DFT results

* PtSnZr [#189]: r2SCAN net magnetic moment μ 0.00 μB/atom
* AgScSe₂ [#160], element: Ag, temperature: 400, vacancies: 2: PET-MAD, by classical dynamics (remark: from simulated cells that differ widely) log₁₀ of the silver self-diffusion coefficient (or its upper limit) from molecular dynamics with a universal machine-learning potential at 400 K with 2% of Ag sites vacant -5.90 cm²/s, base-10 logarithm of the silver ion conductivity (or its upper limit) at 400 K with 2% vacancies on the silver sublattice from molecular dynamics using a universal machine-learning potential -0.91 S/cm